Simulation summary

trigonal KBa₃F₆ [P3̄m1], no spin | rev-vdW-DF2 | theoretical band gap 0.00 eV
orthorhombic Cs₂Hg₂BiSb [Pmm2] | r²SCAN+rVV10 | theoretical band gap 0.00 eV
orthorhombic Rb₃NaGe₄ [Cmcm] | HSE06 | theoretical band gap 1.46 eV
orthorhombic CuGe₂P₃ [Imm2] | HSE06 | theoretical band gap 0.34 eV; vs measured: CuGe2P3 (phase not stated): band gap 0.9 eV (298 K)